Computed values

We ran r²SCAN on NaAg2BiO4 (space group P4/nmm) and found that its perceptual lightness L* is 50, its CIELAB a* is 4, its b* value is -5 and its chroma C* is 7.
When titanium phosphide (TiP) (space group P63/mmc) is calculated with r²SCAN, the perceptual lightness L* is 75, the CIELAB a* is 2, the b* value is 4 and the chroma C* is 5.